Simulation summary

Compound & System & Functional & Remark & Nickel 2p3/2 core-electron binding energy shift (ΔCEBE) from the same level in the substrate [eV] \\
\hline
bare Ni(111) & surface Ni atom (bonded to 9 Ni, and to N of the adsorbate; 0.1 Å above the adsorbate-free surface's top heavy atom) beside the adsorbed product of the step NH3 → NH2* + H* (NH3 dissociates at a bond to H), coverage 1.20 per nm² & PBEsol ΔSCF on r2SCAN+rVV10 geometries & the product may have lower forms; about the mean of a spin-split line & 0.17 \\